Calculated properties

compound	method	remark	result
sigma-11 coincidence site lattice boundary on (332) with symmetric tilt about [1-10] in fcc copper	r2SCAN	this method missed its lab check	GBE 0.771 J m⁻²; V_exc per unit area 0.24 angstrom
Σ9 (7 7 10)/(-1 -1 14)[1-10] asymmetric tilt grain boundary in bcc Mo	RPBE	the same calculation in r2SCAN missed its lab check	grain boundary formation energy 2.019 J m⁻²